First-principles data

crystal & case & method & remark & ΔE$_{vac}$ (P+ surface minus P− surface) [eV] \\
\hline
unsupported (011) nanosheet comprising 8 cationic layers of orthorhombic Pca21-ZrO$_{2}$ & bulk polarization along c, N in place of O on the positive termination and H⁺ bound to the negative one, 1 of each per 38 Å² cell & PBEsol on r2SCAN+rVV10 geometries & not checked against measurements; sensitive to the arrangement of H & 0.19 \\
unsupported (011) nanosheet comprising 4 cationic layers of orthorhombic Pca21-HfO$_{2}$ & polar axis along c, 3 H$_{2}$O adsorbed on each surface and 1 H⁺ transferred from the positive to the negative surface per 37 Å² cell & LDA on r2SCAN+rVV10 geometries & not checked against measurements; some molecules are loosely bound and turn easily; sensitive to the arrangement of H & -0.22 \\
unsupported (101) nanosheet comprising 8 cationic layers of orthorhombic Pca21-Hf$_{0.5}$Zr$_{0.5}$O$_{2}$ & polar axis c, Hf and Zr in alternate planes, with 1 × (O replaced by N on the positive face and H⁺ added on the negative face) per 37 Å² cell & LDA on r2SCAN+rVV10 geometries & not checked against measurements; sensitive to the arrangement of H & 0.33 \\
(0001) slab in vacuum with 6 cation layers cleaved from bulk wurtzite AlN (space group P6_3mc) & pristine surface & r2SCAN+rVV10 & not checked against measurements; unsure, as the film's gap is nearly or fully closed in r2SCAN+rVV10; it may have no barrier to the lower form; only metastable & -1.85 \\